First-principles data

| Compound | Space group | System | Method | Result |
|---|---|---|---|---|
| VTiCN | R3m | -1% [0001] uniaxial strain | PET-OMAD-S (machine-learned potential) | ΔE vs. the undeformed cell 1.079 meV per atom; applied uniaxial stress (σ > 0 for tension) -3.846 GPa |
| Hf2GeSiO8 | I-4 | biaxially strained by +3% in the (110) plane, cell otherwise fixed | MACE-MPA-0 (machine-learned potential) | ΔE vs. the undeformed cell 25.86 meV per atom; average in-plane stress (tensile positive) 12.39 GPa |
| GeSi2 | I-4m2 | uniaxial strain ∥ [001]: +2%, transverse dimensions constant | Tersoff (force field) | ΔE vs. the undeformed cell 3.610 meV per atom; applied uniaxial stress (σ > 0 for tension) 2.747 GPa |
| sodium magnesium arsenide (NaMgAs) | P4/nmm | -0.75% biaxial strain parallel to (001) | DFT-PBEsol | ΔE vs. the undeformed cell 0.604 meV per atom; average in-plane stress (tensile positive) -0.565 GPa |